Calculated properties

aluminum hafnium oxide (Al2HfO5) [#63] was studied in r²SCAN, where its formation enthalpy equals -3.40 eV/atom.

ErSiO [#166] was studied in HSE06, where its formation enthalpy equals -2.31 eV/atom.

barium rhodium germanide (BaRh2Ge2) [#139] was studied in r²SCAN, where its formation enthalpy equals -0.82 eV/atom.

praseodymium platinum antimonide (PrPtSb) [#186] was studied in r²SCAN, where its formation enthalpy equals -1.27 eV/atom.

Within r²SCAN, intermetallic LaPd5 [#191] is found to have a formation enthalpy of -0.59 eV/atom.

AcRh6Sn4 [P-6m2] was studied in r²SCAN, where its formation enthalpy equals -0.57 eV/atom.

Sc2CoCuSn2 [Pmc21] was studied in PBEsol, where its formation enthalpy equals -0.53 eV/atom.

Within rev-vdW-DF2, α-scandium is found to have a formation enthalpy of 0.00 eV/atom.

Within r²SCAN, intermetallic Hf3Ag4 [#139] is found to have a formation enthalpy of -0.07 eV/atom.

Within r²SCAN, CrB-type ThRu is found to have a formation enthalpy of -0.54 eV/atom. As measured, ThRu (Cmcm) has a formation enthalpy of -121.8 kJ/mol (orthorhombic, 298 K).

Y5Si3N9 [#64] was studied in HSE06, where its formation enthalpy equals -1.50 eV/atom.

Within r²SCANh, ZnIn2SnO6 [Ibca] is found to have a formation enthalpy of -1.79 eV/atom.

Within r²SCAN+U, MoSi2O6 [#15] is found to have a formation enthalpy of -2.68 eV/atom.

ScHf3 [Cmcm] was studied in r²SCAN, where its formation enthalpy equals 0.00 eV/atom.

Ag2BeGeO4 [#82] was studied in r²SCAN, where its formation enthalpy equals -1.45 eV/atom.

Within r²SCAN, FeSi-type manganese silicide is found to have a formation enthalpy of -0.33 eV/atom. Experiment gives it a formation enthalpy of -0.314 eV/atom (298 K).

Within r²SCAN, scandium sulfide (Sc2S) [#166] is found to have a formation enthalpy of -1.37 eV/atom.

Within r²SCAN, calcium titanium nitride (CaTi3N4) [#166] is found to have a formation enthalpy of -1.78 eV/atom.

Within r²SCAN+U, HgFe2(AsO4)2(OH)2 [#14] is found to have a formation enthalpy of -1.36 eV/atom.

Within optB86b-vdW, Bi2As2Se3 [#166] is found to have a formation enthalpy of -0.22 eV/atom.

AgBSe2 [#122] was studied in r²SCANh, where its formation enthalpy equals -0.16 eV/atom.

Within r²SCAN, hafnium cobalt germanide (HfCoGe2) [#129] is found to have a formation enthalpy of -0.43 eV/atom.

scandium selenide (Sc3Se) [#62] was studied in r²SCAN, where its formation enthalpy equals -0.89 eV/atom.

Within r²SCAN, titanium tantalum boride (TiTa3B4) [#25] is found to have a formation enthalpy of -0.91 eV/atom.